First-principles data

HSE06 predicts that Ba₂LaUS₆ (P2₁/c, monoclinic) has a computed energy gap of 2.71 eV.
r²SCAN gives FeNi₂Cu (I4/mmm, tetragonal) a real relative permittivity (n² − k²) at 633 nm of -8.7 and a dielectric loss factor ε″ at 633 nm wavelength of 35.
r²SCAN predicts that La₅IrIn₂ (Pbam, orthorhombic) has a mean net atomic charge of La from Bader analysis of 1.15 e, a mean net atomic charge of Ir from Bader analysis of -2.26 e and a mean net atomic charge of In from Bader analysis of -1.75 e.
r2SCAN+U gives CsNa₂Fe₃(P₂O₇)₂Cl (C2/c, monoclinic) a Curie-Weiss temperature θCW of -31 K.
r²SCAN gives MoMnFe (Imma) a mean atomic volume of 12.8 Å3/atom.
r²SCAN predicts that Mg₂RuIrP₂ (Ibam, orthorhombic) has a density of states at the Fermi level with spin-orbit coupling of 0.32 per eV per atom and a cohesive energy including spin-orbit coupling of 4.37 eV per atom.
r2SCAN+rVV10 predicts that VWSe₂S₂ (P-6m2, hexagonal) has a shear modulus of 32.6 GPa, an elastic modulus of 80.8 GPa, a Poisson's ratio ν of 0.24, a ρ of 6.58 g/cm³, an incompressibility K of 38.2 GPa and an elastic anisotropy index Aᵁ of 5.5.
r2SCAN+U predicts that Bi2MgFeO6 (R3) has a size of the spin moment per iron atom with spin-orbit interaction included of 3.92 μB.
r2SCAN+U+rVV10 predicts that MnInCl₆ (C2, monoclinic) has a magnitude of e²qQ/h at the In site of 73.6 MHz and a highest nuclear quadrupole resonance frequency of indium of 12.1 MHz.
r²SCAN predicts that Cr2NiIr2 (C2/m) has a magnitude of e²qQ/h at the Ni site of 6.49 MHz and a highest nuclear quadrupole resonance frequency of nickel of 3.34 MHz.
r2SCAN+rVV10 gives C₂₆H₂₀N₂O₈ (P-1, triclinic) a nearest-neighbour bond length d(H–O) of 1.02 angstrom, a nearest-neighbour bond length d(C–H) of 1.08 angstrom, a nearest-neighbour bond length d(C–O) of 1.23 angstrom, a nearest-neighbour bond length d(C–N) of 1.33 angstrom and a C–C nearest-neighbor distance of 1.38 angstrom.
r2SCAN+rVV10 gives KNaPaI6 (P-31c) a mean net atomic charge of K from Bader analysis of 0.84 e, a mean net atomic charge of Na from Bader analysis of 0.87 e, a mean net atomic charge of Pa from Bader analysis of 2.13 e and a mean net atomic charge of I from Bader analysis of -0.64 e.